First-principles data

Within DFT-r2SCAN, CoRu2PtNi3 [Imm2] is found to have a mean bond length at the Ru site for 12-fold coordination of 2.604 Å.